Calculated properties

MoFePt14 (P4/mmm), neutral Pt vacancy (site 4 of 5), 32-atom cell, from the pure elements / r2SCAN+rVV10 (remark: doubtful: it includes the strain energy of another functional's geometry) / formation energy: 1.46 eV
MgSnAt4, neutral At vacancy (next to 1 Mg and 2 Sn) in a sheet, 36-atom cell / rMS-RPBEl / E_vac − E_VBM: 4.38 eV
Al4 As1 Ga2 Sb5 (Pmm2) / r2SCAN meta-GGA / a: 4.300 angstrom / b-axis length: 12.94 angstrom / unit cell dimension c: 6.068 angstrom
Bi1 Pt2 Te3 (P-3m1) / HSE06 hybrid DFT / near-Fermi-level density of states (DOS, window half-width ≈ 0.4 eV): 0.319 states/eV per atom
Ca2 Ge1 S4 (Fddd), (001) surface plane, thickness t = 3.8 Å / r2SCAN meta-GGA / calculated minimum direct energy gap: 2.773 eV
Co2 La6 Pd1 (P-31m), (11-20) surface plane, thickness t = 10.4 Å / HSE06 hybrid DFT / near-Fermi-level density of states (DOS, window half-width ≈ 0.2 eV): 0.732 states/eV per atom
Co8 In1 Zr3 (P3m1), palladium substitutional on cobalt (site 2 of 4), 1-in-24 replacement / MACE-MPA-0 (machine-learned potential) / substitution energy E_sub: -0.23 eV
Hf3 S7 Se1 Ta1 (P3m1), neutral hafnium vacancy (site 3 of 3), 36-atom simulation cell, with respect to the elemental phases / r2SCAN+D3(BJ) / formation energy: 7.73 eV
Nb1 Ni2 Si2 (I4/mmm), neutral niobium on the silicon site, supercell size: 25 atoms / r2SCAN meta-GGA / near-Fermi-level density of states (DOS, window half-width ≈ 0.4 eV): 0.495 states/eV per atom
As3 Ba2 Ni2 P1 V2 (C2) / DFT (PBEsol) / E_form: -0.80 eV/atom
Ag2 O4 P1 (Fddd), (001) surface plane, thickness t = 14.8 Å / SOGGA / WF: 6.93 eV
Al4 As3 Sb1 (Amm2), neutral antimony vacancy, 48-atom simulation cell, with respect to the elemental phases / optB88-vdW (remark: doubtful: it includes the strain energy of another functional's geometry) / formation energy: 2.25 eV